According to r²SCAN, Al_Ge in NaGeSbO₅ in C2/c (1 in 6) has a unit cell dimension a of 6.753 Å, a unit-cell parameter b of 8.908 Å, a c of 7.284 Å, an average nearest-neighbor distance at the 4-coordinate dopant site of 1.754 Å and a change in average atomic volume of 0.519 %.
According to r²SCAN+D3(BJ), Bi substituting for Se (site 2 of 3) in WMo2S3Se3 in P3m1 (1 in 12) has a unit cell dimension a of 3.233 Å, a c of 19.31 Å, an average nearest-neighbor distance at the 3-coordinate dopant site of 2.855 Å and a change in average atomic volume of 1.470 %.
At the GGA-PBEsol level, Mn_Co (site 1 of 2) in barium cobaltite in R3̄m (1 in 6) shows a unit cell dimension a of 5.573 Å, a c of 20.58 Å, an average nearest-neighbor distance at the 6-coordinate dopant site of 1.878 Å and a change in average atomic volume of 0.425 %.
According to GGA-PBEsol, CoIn2Cu2 in Fmmm has a unit cell dimension a of 4.386 Å, a unit-cell parameter b of 4.389 Å, a c of 16.39 Å, a ρ_calc of 8.749 g/cm3, a nearest-neighbor distance averaged over all atoms of 2.558 Å and a mean interatomic distance between indium and its 12 nearest neighbouring atoms of 3.018 Å.
According to r²SCAN, S_C (site 2 of 3) in Zr₈C₅N₃ in R3̄m (1 in 10) has a unit cell dimension a of 6.652 Å, a c of 16.28 Å, an average nearest-neighbor distance at the 6-coordinate dopant site of 2.486 Å and a change in average atomic volume of 2.313 %.
At the r²SCAN level, Al_Ta in B1 tantalum carbide (1 in 16) shows a unit cell dimension a of 4.451 Å, an average nearest-neighbor distance at the 6-coordinate dopant site of 2.177 Å and a change in average atomic volume of -0.762 %.
According to r²SCAN+D3(BJ), Te_Se (site 5 of 8) in Sn₄ZrS₂Se₈ in P3m1 (1 in 24) has a unit cell dimension a of 3.798 Å, a c of 30.95 Å, an average nearest-neighbor distance at the 3-coordinate dopant site of 2.874 Å and a change in average atomic volume of 0.976 %.
According to r²SCAN+D3(BJ), Te_S in ZrSSe in P6₃mc (1 in 8) has a unit cell dimension a of 3.752 Å, a c of 12.42 Å, an average nearest-neighbor distance at the 3-coordinate dopant site of 2.887 Å and a change in average atomic volume of 3.173 %.